When Ca2Pt4GaAl3 in P-4m2 is calculated with DFT-r2SCAN, the electric field gradient (EFG) V$_{zz}$ at calcium nuclei is 1.21 ×10²¹ V/m², the Ca-site field-gradient asymmetry parameter is 0.22, the Ca quadrupolar coupling constant C$_Q$ (absolute value) is 1.20 MHz, the highest Ca NQR frequency is 0.255 MHz, the electric field gradient (EFG) V$_{zz}$ at gallium nuclei is 0.46 ×10²¹ V/m² and the Ga-site field-gradient asymmetry parameter is 0.00.
When Li4Ca5Pt4 in I4/m is calculated with DFT-r2SCAN, the N(E$_F$) is 0.40 per eV per atom.
When SrLaPdPt in No. 38 is calculated with DFT-r2SCAN, the interband ε$_2$ at 3 eV is 11 and the interband ε$_2$ at 5 eV is 6.1.
When Ni5PdBr12 in C2/m is calculated with r²SCAN+U+rVV10, the electron occupation of the 3d subshell per nickel atom is 8.3, the occupied Ni 3d band center relative to the valence band maximum is -4.11 eV, the electron occupation of the 4d subshell per palladium atom is 8.8, the occupied Pd 4d band center relative to the valence band maximum is -2.54 eV, the electron occupation of the 4p subshell per bromine atom is 5.5 and the occupied Br 4p band center relative to the valence band maximum is -2.86 eV.
We ran DFT-r2SCAN on MnFe$_5$Ge$_3$ in No. 162 and found that its N(E$_F$) is 0.60 per eV per atom.
When SrSeS$_2$ in No. 15 is calculated with r²SCAN+rVV10, the valence-band separation E$_{v1}$ − E$_{v2}$ is 0.00 eV.
When Zn$_4$MnTe$_5$ in No. 8 is calculated with r²SCAN+rVV10, the electron occupation of the 3d subshell per zinc atom is 10, the occupied Zn 3d band center relative to the valence band maximum is -6.88 eV, the electron occupation of the 3d subshell per manganese atom is 5.4, the occupied Mn 3d band center relative to the valence band maximum is -3.02 eV, the electron occupation of the 5s subshell per tellurium atom is 1.9 and the occupied Te 5s band center relative to the valence band maximum is -11.11 eV.
When NaBa$_2$Cu$_3$S$_5$ in No. 12 is calculated with DFT-r2SCAN, the avg. Bader vol. (Na) is 9.1 Å^3, the avg. Bader vol. (Ba) is 25.9 Å^3, the avg. Bader vol. (Cu) is 12.5 Å^3 and the avg. Bader vol. (S) is 27.3 Å^3.
When LaCo2B2 in I4/mmm is calculated with DFT-r2SCAN, the resistivity × MFP, worst axis is 16.4 ×10⁻¹⁶ Ω m².
When Sr$_2$Pd$_4$InSn$_3$ in No. 115 is calculated with DFT-r2SCAN, the plasma energy is 4.75 eV, the √⟨v_F²⟩ is 6.30 ×10⁵ m/s, the product of resistivity and mean free path is 14.2 ×10⁻¹⁶ Ω m², the smallest principal plasma frequency is 3.82 eV, the ħω_p (max) is 5.16 eV and the ρ$_{0λ}$ along the best axis is 11.6 ×10⁻¹⁶ Ω m².
We ran r²SCAN+rVV10 on Li$_2$CdSnBr$_6$ in No. 146 and found that its calculated band gap E$_g$ is 2.8 eV.
We ran r²SCAN with spin–orbit coupling on Pb$_4$(BO$_3$)$_2$(SO$_4$) in No. 14 and found that its r2SCAN gap with SOC is 3.23 eV. As measured, it has a band gap of 4.03 eV (monoclinic).
We ran DFT-r2SCAN on CaNi$_{12}$ in No. 139 and found that its plasma energy is 4.11 eV, its √⟨v_F²⟩ is 2.51 ×10⁵ m/s, its product of resistivity and mean free path is 11.3 ×10⁻¹⁶ Ω m², its smallest principal plasma frequency is 4.03 eV, its ħω_p (max) is 4.27 eV and its ρ$_{0λ}$ along the best axis is 10.9 ×10⁻¹⁶ Ω m².
When PtBi$_2$Te in No. 62 is calculated with r²SCAN+rVV10, the cell volume per atom is 27 A^3/atom.
We ran r²SCAN+rVV10 on C$_5$N$_5$S$_3$Cl in No. 14 and found that its electric field gradient (EFG) V$_{zz}$ at chlorine nuclei is 36.4 ×10²¹ V/m², its Cl-site field-gradient asymmetry parameter is 0.19, its Cl quadrupolar coupling constant C$_Q$ (absolute value) is 71.9 MHz and its highest Cl NQR frequency is 36.2 MHz.
We ran r²SCAN+U+rVV10 on CsTl2Mn3Cl9 in R-3m and found that its size of the spin moment per manganese atom with spin-orbit interaction included is 4.43 μ_B.
We ran r²SCAN+rVV10 on TeSe$_4$ in No. 9 and found that its effective mass m$_n$* for electrons 10° away from the c axis is 0.73 mₑ, its electron eff. mass (10° off the (100) normal) is 2.9 mₑ and its electron effective mass along b is 2.9 mₑ.
When RbLiCuBr$_4$ in No. 2 is calculated with r²SCAN+rVV10, the minimum copper–bromine bond distance d$_{min}$ is 2.37 angstrom, the minimum lithium–bromine bond distance d$_{min}$ is 2.56 angstrom and the minimum rubidium–bromine bond distance d$_{min}$ is 3.48 angstrom.
We ran r²SCAN+rVV10 on C$_{15}$H$_{10}$Cl$_2$O in No. 2 and found that its valence-band separation E$_{v1}$ − E$_{v2}$ is 0.02 eV.
When PbUO$_4$ in No. 57 is calculated with DFT-r2SCAN, the B/G is 2.51, the v$_l$ is 3.77 km/s, the sound velocity v$_T$ (shear mode) is 1.92 km/s, the average speed of sound is 2.16 km/s, the Debye characteristic temperature is 258 K and the κ$_{ph}$,min is 0.69 W/(m·K).
We ran DFT-r2SCAN on Rb$_3$Li$_2$AuF$_9$ in No. 164 and found that its cell volume per atom is 15 A^3/atom.
When MnSn2SbTe5 in Cmc21 is calculated with r²SCAN+rVV10, the cell volume per atom is 31 A^3/atom.
We ran r²SCAN+U on Ca$_8$Zn$_3$CoSi$_8$O$_{28}$ in No. 81 and found that its energy separation between the spin-up and spin-down valence band maxima is 0.84 eV and its absolute difference between majority- and minority-spin CBM energies is 0.02 eV.
When PdTi$_4$S$_8$ in No. 12 is calculated with DFT-r2SCAN, the avg. Bader vol. (Pd) is 15.7 Å^3, the avg. Bader vol. (Ti) is 8.8 Å^3 and the avg. Bader vol. (S) is 23.7 Å^3.